ordered Ca₂NBr₀.₅I₀.₅(112̄0) [R3̄m, #166], slab thickness = 9.3 Å by HISS+SOC -> E_vac − E_VBM 4.08 eV
TiTa2Nb5 [I4/mmm], neutral Nb vacancy (next to 8 Nb), 32-atom cell, from the pure elements by DFT-PBEsol -> defect formation energy 2.90 eV
ordered Mo₀.₅W₀.₅Fe₃Si₂ [I4/mmm, #139] by AM05 (remark: doubtful: it includes the strain energy of another functional's geometry) -> ΔH_mix relative to WFe₃Si₂ (P4/mmm) and MoFe₃Si₂ (P4/mmm) -0.430 meV atom⁻¹
Nb₄SnC₂S [P6̄m2, #187] by DFT-r2SCAN -> formation enthalpy -0.76 eV atom⁻¹